Within DFT (r2SCAN), TiSn3O8 in Cmmm is found to have a formation energy of -2.2 eV/atom.

Within DFT (r2SCAN), trigonal Hf₄ZrAl₃C₇ in P3m1, #156 is found to have a formation energy of -0.7 eV/atom.

monoclinic RaIn₄S₇ in Pc, #7 was studied in DFT (r2SCAN), where its formation energy equals -1.0 eV/atom.

Rh4AgP12 in Im-3 was studied in r2SCAN+rVV10, where its formation energy equals -0.5 eV/atom.

rhombohedral LaInN₂ in R3̄m, #166 was studied in DFT (r2SCAN), where its formation energy equals -0.7 eV/atom.

rhombohedral GeSiB₃₁As₃₁ in R3m, #160 was studied in hybrid DFT (HSE06), where its formation energy equals -0.1 eV/atom.

rhombohedral LiNb₆C₅O₂ in R3̄m, #166 was studied in DFT (r2SCAN), where its formation energy equals -1.1 eV/atom.

trigonal Li₃Cu₂Zn₄ in P3̄m1, #164 was studied in DFT (r2SCAN), where its formation energy equals -0.2 eV/atom.